crystal, space group, case, method, theoretical widest gap in the density of states around EF [eV], theoretical occupied-unoccupied gap [eV], net μ_spin per cell [μB], maximum spin magnetic moment on a single atom [μB]
O2Se, Pmc21, "Au replacing Se (site 2 of 2), substituted fraction x = 1/8", B3PW91, 2.304, 2.304, 1, 0.341